Task: estimate the LAK on r2SCAN geometries result for an O atom (bonded to 3 In and 1 Zn; 2.83 Å from the defect) at interstitial H (charge -1; as H on metal; nearest metals In at 1.9 Å, In at 2.0 Å, Zn at 2.5 Å, Zn at 2.8 Å and In at 3.0 Å) in amorphous In-Zn oxide (In:Zn = 2:1) (remark: such values missed their lab check; a learned potential made the glass; usually not the lowest form at this charge).
Answer: quadrupole coupling C_Q of ¹⁷O -1.06 MHz

Task: estimate the r2SCAN+rVV10 + harmonic transition-state theory on rescaled rev-vdW-DF2 geometries and vibrations result for outward migration of atomic oxygen at the silicon-terminated (021) surface of ZrSi2 (c < a < b setting, O overlayer of 4.9 nm⁻² (3/cell), least-bound adatom moving from its lowest-energy site at 2.58–5.16 Å depth to its lowest-energy site at ≤ 2.58 Å, the rest remaining on the surface) (remark: not checked against measurements).
Answer: log10 of the rate constant in s⁻¹ (200 °C) 6.7, log10 of the rate constant in s⁻¹ (300 °C) 7.8 and log10 of the rate constant in s⁻¹ (400 °C) 8.6

Task: estimate the PBE0-D3(BJ)/SMD//B3LYP-D4 result for aqueous-phase Si–O bond scission by HF + H3O⁺ in the SiO2 model cluster Si(OSiH3)(OH)2-OH (microsolvated by 3 additional H2O, c(preassociated etchant) = 1 mol/L, associative path) (remark: this method missed its lab check).
Answer: Gibbs energy of the reactant complex relative to the separated reactants (25 °C) 20.2 kJ/mol

Task: estimate the r2SCAN+rVV10//rev-vdW-DF2 result for NH2 adsorbed on Mo(321) precovered with 7.2 Cl per nm² (1.11 nm² cell) (remark: the same calculation in rev-vdW-DF2 missed its lab check on clean surfaces).
Answer: formation energy (against NH3(g) and H2(g)) -1.40 eV and change in adsorption energy from the clean surface (positive if weaker) 0.47 eV

Task: estimate the PBEsol on HSE06 geometries result for Ba on Hf's site next to Nb on Hf's site in monoclinic HfO2 (space group P21/c) (charge 0, spin 1/2, about C1 symmetry, nucleus: O with 3 Hf at 2.05 to 2.12 Å, 2.66 Å from the atom with the most spin) (remark: this charge is never the stable one).
Answer: isotropic ¹⁷O hyperfine coupling a -4.83 MHz, axial ¹⁷O hyperfine coupling b (A∥ = a + 2b) -5.45 MHz, quadrupole coupling eQVzz/h of ¹⁷O -0.46 MHz and net spin on the atom (in its Voronoi cell) 0.034 electrons

Task: estimate the LAK on r2SCAN geometries result for an O atom (bonded to 3 In and 1 Ga; 2.96 Å from the defect) at interstitial H (charge -1; as a hydroxyl; nearest metals Ga at 2.7 Å, Ga at 2.7 Å, In at 2.8 Å, In at 2.8 Å and Ga at 3.2 Å) in amorphous oxide of In and Ga in the atomic ratio 3:1 (remark: such values missed their lab check; a learned potential made the glass; metals trap two of the electrons, and in HSE06 such forms are almost never as stable as charge +1; includes a lasting rearrangement of the glass; the sign means little, as η is near 1).
Answer: quadrupole coupling C_Q of ¹⁷O -1.85 MHz

Q: What does optB88-vdW on rev-vdW-DF2 geometries give for an ordered monolayer of the phosphonic acid C8H19O3P (R-PO(OH)2 → RPO3H* + ½ H2, R = octyl) on bare Pd(111) (5.09 molecules per nm², 1 per cell) (remark: not checked against measurements; r2SCAN+rVV10's magnetism here may be an artefact; noisy by about 0.05 eV)?
A: The work function of the uncoated surface is 5.59 eV.

Q: What does PBEsol on HSE06 geometries give for a complex of an interstitial hydrogen atom and gallium replacing magnesium (H_i–Ga_Mg) in MgO (space group Fm-3m, #225) (charge -1, spin 1/2, about C3v symmetry, nucleus: O with 5 Mg at 1.94 to 2.24 Å and 1 H at 2.08 Å, 2.29 Å from the atom with the most spin, mean of 3 alike) (remark: this charge is never the stable one)?
A: The isotropic ¹⁷O hyperfine coupling a is -9.79 MHz, the axial ¹⁷O hyperfine coupling b (A∥ = a + 2b) is -4.68 MHz, the quadrupole coupling eQVzz/h of ¹⁷O is 1.95 MHz and the net spin on the atom (in its Voronoi cell) is 0.029 electrons.

Task: estimate the HSE06 on r2SCAN geometries result for a Zn atom (bonded to 4 O; 3.95 Å from the defect) at interstitial H (charge -1; as H on metal; nearest metals Zn at 1.6 Å, Zn at 1.8 Å, Ga at 3.1 Å, Ga at 3.1 Å and Zn at 3.3 Å) in amorphous oxide of Ga and Zn in the atomic ratio 1:1 (remark: such values missed their lab check; a learned potential made the glass; usually not the lowest form at this charge).
Answer: quadrupole coupling C_Q of ⁶⁷Zn 26.2 MHz

Task: estimate the DD-PBE0 + transition-state theory with r2SCAN prefactors result for O-vacancy defect in a-In-Ga-Zn-O of metal composition In:Ga:Zn = 5:1:3 (atomic) (remark: a learned potential made the glass; not checked against measurements).
Answer: standard deviation over samples of the activation energy of the defect's diffusivity (charge +2, 100 to 400 °C) 0.19 eV

Q: What does r2SCAN+rVV10 give for N-adsorbed Ru(10-10) (θ = 13.1 N/nm², initially adsorbate-free surface) (surface area of 0.92 nm² per cell) (remark: a rebuilt layer, which a real surface needn't reach; from a provisional projection; r2SCAN+rVV10's magnetism here may be an artefact)?
A: The mean ICOHP of the intact back bonds to Ru before the modification (surface Ru bonded to 3 N of the added atoms) is -1.63 eV and the mean ICOHP of the intact back bonds to Ru after the modification (surface Ru bonded to 3 N of the added atoms) is -0.90 eV.

Q: What does r2SCAN+rVV10 give for the band of the Si-O stretch of OH bonded to Si (mixed with the bend of OH bonded to Si; motion of the slab's own bonds; the higher in wavenumber of 2 such; one mode per cell) at the reacting site after the step O-H* + O-MoCl4* → (O)2MoCl3* + HCl (earlier: MoCl5 binds at O-H and loses Cl as HCl) on amorphous SiO2 surface model (OH coverage = 4.1 nm⁻²) (in-plane cell area of 1.5 nm²) (remark: not checked against measurements; one small patch, and a learned potential made the glass; the product may have lower forms)?
A: The infrared intensity (per cell, field normal to the surface) is 2.4 km/mol.

Q: What does r²SCAN give for Br bound to the N vacancy in AlTiN2 (space group I4_1/amd, #141) (Br, neighbours: 3×Al, 3×Ti, 10×N)?
A: The vibrational energy ħω of Br in the fixed host (lowest of three modes) is 28 meV, the vibrational energy ħω of Br in the fixed host (middle of three modes) is 33 meV and the vibrational energy ħω of Br in the fixed host (highest of three modes) is 38 meV.

Task: estimate the B3LYP-D4/C-PCM result for the first intermediate in the aqueous cleavage of the Si-N bond of SiF2-NH in the ring SiF2NH(SiH2NH) (a cluster model of silicon nitride) by F⁻ (3 further explicit waters, etchant at 1 mol/L, associative path; at this point: adduct).
Answer: Si-N distance (bond to the leaving group) 1.859 Å

Q: What does r²SCAN give for an H atom (neighbours Ga at 1.77 Å (which has 4 O), In at 1.88 Å (5 O); nearest O at 2.21 and 2.34 Å) at interstitial H (charge -1; as H on metal; nearest metals Ga at 1.8 Å, In at 1.9 Å, Ga at 2.5 Å, Ga at 2.9 Å and Ga at 3.1 Å) in amorphous oxide of In and Ga in the atomic ratio 2:1 (remark: such values missed their lab check, which had only other elements; a learned potential made the glass; usually not the lowest form at this charge; the sign means little, as η is near 1)?
A: The quadrupole coupling C_Q of ²H is 0.037 MHz and the field-gradient asymmetry η is 0.99.

Q: What does optB88-vdW//rev-vdW-DF2 give for CH3OH* → CH3* + OH* on Al/Ru-terminated RuAl(110) (remark: not checked against measurements)?
A: The reaction energy (each species adsorbed separately) is -0.97 eV.

Task: estimate the HSE06 result for a complex of an interstitial hydrogen atom and selenium at a substitutional site (H_i–Se_Si) in diamond cubic Si (space group Fd-3m, #227) (charge 0, spin 1/2, about C3v symmetry, nucleus: Si with 1 H at 1.53 Å and 3 Si at 2.33 Å, 4.59 Å from the atom with the most spin) (remark: the cell is far too small for this state).
Answer: net spin on the atom (in its Voronoi cell) 0.006 electrons and net s spin on the atom (in its PAW sphere) 0.003 electrons

Q: What does DD-PBE0 on HSE06 geometries give for Cu on Zn's site next to Li on Zn's site in wurtzite ZnO (space group P63mc) (charge 0, spin 1, about Cs symmetry, nucleus: Li with 4 O at 1.93 to 2.17 Å, part of the defect, 3.19 Å from the atom with the most spin)?
A: The isotropic ⁷Li hyperfine coupling a is -0.10 MHz, the axial ⁷Li hyperfine coupling b (A∥ = a + 2b) is 0.88 MHz, the quadrupole coupling eQVzz/h of ⁷Li is -0.15 MHz and the net spin on the atom (in its Voronoi cell) is 0.003 electrons.

Task: estimate the harmonic transition-state theory on rev-vdW-DF2 result for I atom transfer from adsorbed SiBr2I to the Si-terminated Mo5Si3(110) surface, leaving SiBr2* (remark: this method missed its lab check on barriers; further bonds break past the saddle).
Answer: log10 of the forward rate constant in s⁻¹ (200 °C) 11.2, log10 of the forward rate constant in s⁻¹ (300 °C) 11.5, log10 of the forward rate constant in s⁻¹ (400 °C) 11.7 and log10 of the backward rate constant in s⁻¹ (300 °C, per site at unit coverages) 2.4

Task: estimate the r2SCAN+rVV10 result for a Sb atom (bonded to 3 N, and to 2 Cu of the surface) of intact adsorbed Sb(NMe2)3 on adsorbate-free Cu (111) facet (surface coverage 1.14 nm⁻²).
Answer: shortest bond length Sb-N 2.04 Å, longest bond length Sb-N 2.36 Å, shortest bond length Sb-Cu (to the surface) 2.56 Å, longest bond length Sb-Cu (to the surface) 2.63 Å and height above the adsorbate-free surface's top heavy atom 2.2 Å

Task: estimate the HSE06 result for zinc replacing zirconium (ZnZr) in monoclinic ZrO2 (space group P2_1/c, #14) (charge state -2).
Answer: stretching force constant between Zn and O (the 2nd nearest O) 2.1 eV/Å²

Q: What does r2SCAN+rVV10 give for the •Si≡Si3 defect near the HfO2/Si(001) interface (0.7 Å into the Si from interface 2, the lower (001) face of Si against HfO2, total charge 0, reaction: Si• + HF → Si-F + H) (remark: one path at one site in one model; a carrier stays in the bands, so the reacting atoms have another charge; not checked against measurements)?
A: The reaction energy from separated reactants to separated products is -0.23 eV.

Task: estimate the r2SCAN + T-matrix result for antimony replacing aluminum (SbAl) in wurtzite AlN (space group P6_3mc, #186) (charge state -2) (remark: not checked against measurements; the defect's scattering is probably a little low; a charged defect's resonance can depend on the cell's size).
Answer: lowest resonant phonon-scattering frequency (sharp or broad, from the scattering phase shifts) 2.4 THz

Q: What does rev-vdW-DF2 give for an adlayer of NiCp on Ni/Si-terminated NiSi(010) (axes b < a < c) (in-plane cell area 1.73 nm²)?
A: The work function (0.6 per nm²) is 4.42 eV, the mean Bader charge per adsorbate (0.6 per nm²) is -0.80 e, the work function (1.2 per nm²) is 4.07 eV, the mean Bader charge per adsorbate (1.2 per nm²) is -0.95 e, the work function (1.7 per nm²) is 4.16 eV and the mean Bader charge per adsorbate (1.7 per nm²) is -0.49 e.

Task: estimate the HSE06 result for Cu on Ce's site in ceria (CeO2) (space group Fm-3m) (remark: less sure for a partly filled d or f shell; r2SCAN misplaces the host's 4f levels; the host's gap may be too narrow; this method missed its lab check).
Answer: transition level above valence band (+2/+1) 1.49 eV, transition level below conduction band (+2/+1) 2.14 eV, transition level above valence band (+1/-1) 1.60 eV and transition level below conduction band (+1/-1) 2.02 eV

Q: What does DD-r2SCAN give for rhenium replacing silicon (ReSi) in 4H-SiC (minimum-energy configuration at every charge state) (remark: not checked against measurements)?
A: The relaxation volume (charge +1, Fermi level at the valence band top) is 6.1 Å³, the relaxation volume (charge +1, Fermi level at the conduction band bottom) is 6.5 Å³, the slope of the formation energy with tensile biaxial strain in the (001) plane (charge +1, Fermi level at the valence band top) is -219 meV/% and the slope of the formation energy with tensile strain under uniaxial stress along [100] (charge +1, Fermi level at the valence band top) is -87 meV/%.

Q: What does PBEsol give for polar o-ZrO2 with 6.25% of the cations replaced by Sn ((111) thin film under 0% biaxial strain, one quasirandom Zr30Sn2O64 supercell) (remark: not checked against measurements)?
A: The lattice constant a is 5.266 Å, the lattice constant b is 5.045 Å and the lattice constant c is 5.070 Å.

Task: estimate the optB88-vdW//rev-vdW-DF2 result for the reaction IrF6* → IrF5* + F* on Ir(211) precovered with 3.7 Si per nm² (1.09 nm² cell) (remark: the same calculation in rev-vdW-DF2 missed its lab check on clean surfaces' barriers; the clean surface was searched harder than the layer; the clean surface's value is doubtful; further bonds break past the saddle; it binds differently on the clean surface).
Answer: energy of the transition state less that on the clean surface, both relative to the gas -1.15 eV

Q: What does all-electron r2SCAN ΔSCF on r2SCAN+rVV10 geometries give for a C atom (bonded to 2 H and 2 C; one of 2 alike) of gaseous pyrrolidine (isolated-molecule calculation)?
A: The core-level C 1s binding-energy shift (relative to C bonded to 4 H in gaseous CH4) is -0.41 eV.

Q: What does rev-vdW-DF2//r2SCAN+rVV10 give for WF6 adsorbate on a bare α-Al2O3(1-102) slab (adsorbed as the whole molecule, 0.82 per square nanometre) (remark: not checked against measurements; partly dissociated, with a bond stretched by over 18%; a bond of the surface opens)?
A: The adsorption energy (negative if bound) is -2.82 eV.

Q: What does HSE06 (partly with r2SCAN force constants) + T-matrix give for nickel at a substitutional site (NiC) in cubic diamond (C) (charge state +1, 1 unpaired electron) (remark: not checked against measurements; leaves out scattering by the defect's spin or reorientation; rough, as its spin state depends on the k-points; rough, as a distortion around the defect is nearly unstable)?
A: The lowest resonant phonon-scattering frequency (sharp or broad, from the scattering phase shifts) is 2.4 THz.

Task: estimate the r²SCAN result for a Zn atom (bonded to 4 O; to 5 O without the defect; 2.06 Å from the defect) at an O vacancy (charge 0; the missing O was bonded to 2 In and 2 Zn; nearest metals Zn at 1.8 Å, In at 1.9 Å, Zn at 2.1 Å, In at 2.4 Å and Ga at 3.4 Å) in amorphous In-Ga-Zn oxide (In:Ga:Zn = 4:2:3) (remark: not checked against measurements; a learned potential made the glass; with the core hole its sign may differ).
Answer: initial-state Zn 1s binding-energy shift (relative to its element's mean in the defect-free film) 0.08 eV and initial-state Zn 1s binding-energy shift (relative to the same atom without the defect) 0.94 eV